Task: estimate the r²SCAN+U shifted to the HSE06 gap result for Ba5V5O14 in C2/m.
Answer: refractive index n for 589 nm light polarised at 10° to the c axis 0.49, index of refraction at 589 nm approximately perpendicular to the bc-plane 1.27 and index of refraction along b at a wavelength of 589 nm 1.15

Q: What does r²SCAN with HSE06 band edges give for a Co-for-Te substitution in Bi3(TeO6)(BO3) in P6_3 (under the most favorable growth conditions for the defect) (remark: further charges may be stable)?
A: The ΔH_f (E_F = E_VBM + E_g/2) is 1.29 eV.

Q: What does r2SCAN give for TiVRu2 in Fm-3m?
A: The Néel temperature is 37 K, the MFA critical temperature T_c is 59 K, the Weiss temperature θ_W is -42 K, the magnon bandwidth is 99 meV and the highest magnon speed is 36 km s⁻¹.

Q: What does r2SCAN give for the 193Ir Mössbauer spectrum of LaRuIrP2 in P4/nmm?
A: The iridium quadrupole splitting Δ is 0.09 mm/s, the EFG tensor eigenvalue V_zz for Ir is 0.57 ×10²¹ V/m² and the EFG asymmetry (Ir) is 0.00.